compound; case; observed; functional; vacuum work function [eV]
face-centered cubic palladium (1 1 0) surface; 12.3 Å film; work function 5.07 eV (single crystal, (110) face, recommended from several methods); DFT (LDA); 5.3